{"compound": "Nb2Se2S", "space_group": "P21/m", "method": "PBEsol", "resistivity at 300 K of a square wire 8 nm wide [μΩ cm]": 165.6}
{"compound": "Sc2TiN2", "space_group": "Immm", "method": "PBEsol", "resistivity at 300 K of a square wire 8 nm wide [μΩ cm]": 25.3}
{"compound": "NdMg3", "space_group": "Fm-3m", "method": "PBEsol", "resistivity at 300 K of a square wire 8 nm wide [μΩ cm]": 38.1}
{"compound": "rock-salt hafnium(III) nitride", "method": "PBEsol", "resistivity at 300 K of a square wire 8 nm wide [μΩ cm]": 16.9}
{"compound": "NbMo3", "space_group": "Fm-3m", "method": "PBEsol", "resistivity at 300 K of a square wire 8 nm wide [μΩ cm]": 15.3}
{"compound": "La3Pt4", "space_group": "R-3", "method": "PBEsol", "resistivity at 300 K of a square wire 8 nm wide [μΩ cm]": 64.9}
{"compound": "HoCo2Ge2", "space_group": "I4/mmm", "method": "PBEsol", "resistivity at 300 K of a square wire 8 nm wide [μΩ cm]": 20.2}
{"compound": "Nb5Se4", "space_group": "I4/m", "method": "PBEsol", "resistivity at 300 K of a square wire 8 nm wide [μΩ cm]": 81.9}
{"compound": "V6Mo", "space_group": "R-3", "method": "PBEsol", "resistivity at 300 K of a square wire 8 nm wide [μΩ cm]": 32.4}
{"compound": "Zr3Cu4Si2", "space_group": "P-62m", "method": "PBEsol", "resistivity at 300 K of a square wire 8 nm wide [μΩ cm]": 102.2}
{"compound": "BaPd2P2", "space_group": "I4/mmm", "method": "PBEsol", "resistivity at 300 K of a square wire 8 nm wide [μΩ cm]": 32.6}
{"compound": "Tb2Ni3Si5", "space_group": "Ibam", "method": "PBEsol", "resistivity at 300 K of a square wire 8 nm wide [μΩ cm]": 38.4}
{"compound": "Zr3Al3C", "space_group": "Fd-3m", "method": "PBEsol", "resistivity at 300 K of a square wire 8 nm wide [μΩ cm]": 171.6}
{"compound": "Sc3InO", "space_group": "Pm-3m", "method": "PBEsol", "resistivity at 300 K of a square wire 8 nm wide [μΩ cm]": 41.1}
{"compound": "YTh3", "space_group": "Pm-3m", "method": "PBEsol", "resistivity at 300 K of a square wire 8 nm wide [μΩ cm]": 44.7}
{"compound": "Ti6ON2", "space_group": "P-31m", "method": "PBEsol", "resistivity at 300 K of a square wire 8 nm wide [μΩ cm]": 59.7}
{"compound": "C15 CaPd2", "space_group": "Fd-3m", "method": "PBEsol", "resistivity at 300 K of a square wire 8 nm wide [μΩ cm]": 35.5}
{"compound": "SrNiAl4", "space_group": "Cmcm", "method": "PBEsol", "resistivity at 300 K of a square wire 8 nm wide [μΩ cm]": 19.5}
{"compound": "CuAsSe", "space_group": "Pmn2_1", "method": "PBEsol", "resistivity at 300 K of a square wire 8 nm wide [μΩ cm]": 42.9}
{"compound": "InZr3N2", "space_group": "P6_3/mmc", "method": "PBEsol", "resistivity at 300 K of a square wire 8 nm wide [μΩ cm]": 125.8}
{"compound": "CaZnAl3", "space_group": "I4mm", "method": "PBEsol", "resistivity at 300 K of a square wire 8 nm wide [μΩ cm]": 25.1}
{"compound": "Zr5Te4", "space_group": "I4/m", "method": "PBEsol", "resistivity at 300 K of a square wire 8 nm wide [μΩ cm]": 97.4}
{"compound": "NbCoSi", "space_group": "Pnma", "method": "PBEsol", "resistivity at 300 K of a square wire 8 nm wide [μΩ cm]": 84.5}
{"compound": "LaCdGa", "space_group": "C2/m", "method": "PBEsol", "resistivity at 300 K of a square wire 8 nm wide [μΩ cm]": 77.5}